## alpha-Al2O3, Cl on the O site neighboring Zr on the Al site, charge 0, spin 1, about C1 symmetry, nucleus: Zr with 5 O at 2.11 to 2.31 Å and 1 Cl at 2.35 Å, part of the defect and with the most spin
DD-PBE0 on HSE06 geometries results
remark: the ground state is unsure
integrated spin magnetization in the atom's Voronoi volume: 1.292 electrons

## 4H-SiC, Si antisite on the C site neighboring interstitial F, 4H polytype, charge 0, spin 1/2, on the hexagonal site of C, about Cs symmetry, nucleus: Si with 3 C at 1.84 to 1.86 Å and 1 Si at 2.24 Å, 2.24 Å from the atom with the most spin
PBEsol on HSE06 geometries results
remark: this charge is never the stable one
integrated spin magnetization in the atom's Voronoi volume: 0.190 electrons

## zincblende SiGe, interstitial vanadium, an ordered alloy, charge 0, spin 1/2, about C3v symmetry, nucleus: Ge with 4 Si at 2.38 to 2.40 Å, 4.91 Å from the atom with the most spin
PBEsol on HSE06 geometries results
remark: the ground state is unsure
integrated spin magnetization in the atom's Voronoi volume: 0.028 electrons

## HfO2 (space group Pca21), C on the O site neighboring C on the O site, charge +1, spin 1/2, on the O site with 4 Hf at a mean 2.18 Å and the O site with 4 Hf at a mean 2.18 Å, about C1 symmetry, nucleus: Hf with 6 O at 1.97 to 2.48 Å and 2 C at 2.27 to 2.29 Å, 2.27 Å from the atom with the most spin
HSE06 results
remark: the electron may be partly the host's own
integrated spin magnetization in the atom's Voronoi volume: 0.099 electrons
PAW-sphere p spin population of the atom: 0.003 electrons
d-orbital spin population in the atom's PAW sphere: 0.087 electrons